First-principles data

Q: What does PBEsol give for Ni4MgSn (P-6m2) (at 10 GPa)?
A: The volume is 12.2 Å³ per atom.